DFT results

We ran r2SCAN+rVV10 shifted to the HSE06 gap on Cs3Rb2NaAs2 (P3m1) and found that its n(E ⊥ c) at 589 nm is 2.81 and its refractive index n_c at 589 nm is 3.71.